Computed values

Tc-doped 2H-WSe₂ (P63/mmc) with 4.17% of W sites substituted (6.7×10²⁰ cm⁻³), bulk van der Waals crystal, ordered neutral dopants, lattice fixed at undoped-host r2SCAN+rVV10 values, mm2 (C2v) site, without spin-orbit coupling by LAK on r²SCAN+rVV10 geometries (remark: not checked against measurements; another form is close in energy, and other methods may prefer it) → share of the conduction band edge on Tc 6.9 %, spin splitting of the conduction band edge (minority minus majority) -0.065 eV